Simulation summary

tetragonal AgCu7 (P4/mmm, tetragonal) was studied in rVV10+SOC, where its theoretical band gap equals 0.00 eV.
MgZnHg2O4 (P-1) was studied in PBEsol, where its theoretical band gap equals 1.21 eV.